First-principles data

When a Ga atom (bonded to 4 O; 3.72 Å from the defect) at interstitial H (charge -1; as H on metal; nearest metals Zn at 1.6 Å, Ga at 1.8 Å, Zn at 2.8 Å, Zn at 2.9 Å and Ga at 2.9 Å) in In-Ga-Zn oxide (amorphous, 1:3:2 metal atomic ratio) is calculated with r²SCAN (remark: such values missed their lab check; a learned potential made the glass; usually not the lowest form at this charge), the C_Q(⁷¹Ga) is -13.3 MHz and the EFG asymmetry parameter η is 0.85.
When a Ga atom (bonded to 4 O; 3.36 Å from the defect) at interstitial H (charge -1; as H on metal; nearest metals Zn at 1.7 Å, Ga at 1.7 Å, Ga at 3.1 Å, Ga at 3.4 Å and Zn at 3.5 Å) in amorphous In-Ga-Zn oxide (In:Ga:Zn = 2:2:1) is calculated with r²SCAN (remark: such values missed their lab check; a learned potential made the glass; usually not the lowest form at this charge), the C_Q(⁷¹Ga) is 12.5 MHz and the EFG asymmetry parameter η is 0.50.
When a Ga atom (bonded to 4 O; 3.09 Å from the defect) at an O vacancy holding one H (charge +1; as H on metal; the missing O was bonded to 3 In and 1 Zn; nearest metals Zn at 2.0 Å, In at 2.0 Å, In at 2.7 Å, In at 3.1 Å and Ga at 3.3 Å) in a-InGaZnO4 (cooling rate 3 K/ps) is calculated with HSE06 on r2SCAN geometries (remark: such values missed their lab check; a learned potential made the glass), the C_Q(⁷¹Ga) is 7.8 MHz.
When a Ga atom (bonded to 5 O at 1.86 to 2.02 Å) in In-Ga-O in the amorphous phase (In:Ga at. ratio 1:2) (quenched, defect-free, sample ID 1) is calculated with LAK on r2SCAN geometries (remark: such values missed their lab check; a learned potential made the glass), the C_Q(⁷¹Ga) is 14.9 MHz.
When a Ga atom (bonded to 4 O; 3.87 Å from the defect) at an O vacancy holding one H (charge +1; as H on metal; the missing O was bonded to 4 In; nearest metals In at 2.1 Å, In at 2.3 Å, In at 2.3 Å, In at 2.5 Å and Ga at 3.5 Å) in In-Ga-Zn oxide (amorphous, 3:1:2 metal atomic ratio) is calculated with LAK on r2SCAN geometries (remark: such values missed their lab check; a learned potential made the glass), the C_Q(⁷¹Ga) is 12.2 MHz.
We ran r²SCAN on a Ga atom (bonded to 4 O; 3.98 Å from the defect) at an O vacancy holding one H (charge +1; as H on metal; the missing O was bonded to 2 In and 1 Ga; nearest metals Ga at 1.7 Å, In at 2.1 Å, In at 2.8 Å, Ga at 3.1 Å and Ga at 3.2 Å) in In-Ga-O in the amorphous phase (In:Ga at. ratio 1:1) (remark: such values missed their lab check; a learned potential made the glass) and found that its C_Q(⁷¹Ga) is -9.3 MHz and its EFG asymmetry parameter η is 0.38.
When a Ga atom (bonded to 4 O at 1.83 to 1.91 Å) in amorphous In-Ga-Zn oxide (In:Ga:Zn = 1:2:1) (defect-free, quenched sample 4) is calculated with r2SCAN with semicore states (remark: such values missed their lab check; a learned potential made the glass), the C_Q(⁷¹Ga) is -19.3 MHz.
When a Ga atom (bonded to 4 O at 1.80 to 1.87 Å) (the lower in coupling of 2 such) in amorphous In-Ga-Zn oxide (In:Ga:Zn = 1:4:1) (defect-free, quenched sample 2) is calculated with LAK on r2SCAN geometries (remark: such values missed their lab check; a learned potential made the glass), the C_Q(⁷¹Ga) is 13.9 MHz.
We ran r2SCAN with semicore states on a Ga atom (bonded to 4 O at 1.81 to 1.86 Å) in Ga-Zn-O in the amorphous phase (Ga:Zn at. ratio 5:1) (quenched, defect-free, sample ID 2) (remark: such values missed their lab check; a learned potential made the glass) and found that its C_Q(⁷¹Ga) is -17.9 MHz.
We ran HSE06 on r2SCAN geometries on a Ga atom (bonded to 4 O; 3.84 Å from the defect) at interstitial H (charge -1; as H on metal; nearest metals Zn at 1.7 Å, Zn at 1.7 Å, Zn at 1.8 Å, In at 2.9 Å and Zn at 3.3 Å) in In-Ga-Zn oxide (amorphous, 5:1:6 metal atomic ratio) (remark: such values missed their lab check; a learned potential made the glass; usually not the lowest form at this charge; includes a lasting rearrangement of the glass) and found that its C_Q(⁷¹Ga) is 8.9 MHz.
We ran r²SCAN on a Ga atom (bonded to 4 O; 3.27 Å from the defect) at interstitial H (charge -1; as H on metal; nearest metals Ga at 1.6 Å, Zn at 2.1 Å, In at 2.7 Å, Zn at 3.2 Å and Ga at 3.3 Å) in In-Ga-Zn oxide (amorphous, 1:3:6 metal atomic ratio) (remark: such values missed their lab check; a learned potential made the glass; usually not the lowest form at this charge; includes a lasting rearrangement of the glass) and found that its C_Q(⁷¹Ga) is -17.2 MHz and its EFG asymmetry parameter η is 0.57.
We ran LAK on r2SCAN geometries on a Ga atom (bonded to 4 O at 1.86 to 1.94 Å) in amorphous In-Ga-Zn oxide (In:Ga:Zn = 1:1:2) (defect-free, quenched sample 3) (remark: such values missed their lab check; a learned potential made the glass) and found that its C_Q(⁷¹Ga) is -15.6 MHz.
When a Ga atom (bonded to 4 O at 1.81 to 1.90 Å) in amorphous Ga2O3 (quenched, defect-free, sample ID 2) is calculated with LAK on r2SCAN geometries (remark: such values missed their lab check; a learned potential made the glass), the C_Q(⁷¹Ga) is 26.7 MHz.
We ran HSE06 on r2SCAN geometries on a Ga atom (bonded to 4 O at 1.82 to 1.89 Å) in In-Ga-Zn oxide (amorphous, 5:1:3 metal atomic ratio) (quenched, defect-free, sample ID 3) (remark: such values missed their lab check; a learned potential made the glass) and found that its C_Q(⁷¹Ga) is 14.4 MHz.
We ran HSE06 on r2SCAN geometries on a Ga atom (bonded to 4 O; 3.99 Å from the defect) at an O vacancy holding one H (charge +1; as H on metal; the missing O was bonded to 3 In and 1 Ga; nearest metals Ga at 1.7 Å, In at 2.2 Å, In at 2.5 Å, Ga at 3.3 Å and In at 3.4 Å) in amorphous In-Ga oxide (In:Ga = 3:1) (remark: such values missed their lab check; a learned potential made the glass) and found that its C_Q(⁷¹Ga) is 27.1 MHz.
We ran r²SCAN on a Ga atom (bonded to 5 O; 3.76 Å from the defect) at an O vacancy (charge 0; the missing O was bonded to 3 In; nearest metals In at 1.7 Å, In at 2.0 Å, In at 2.6 Å, Zn at 3.3 Å and In at 3.6 Å) in amorphous In-Ga-Zn oxide (In:Ga:Zn = 3:1:1) (remark: such values missed their lab check; a learned potential made the glass) and found that its C_Q(⁷¹Ga) is 13.0 MHz and its EFG asymmetry parameter η is 0.23.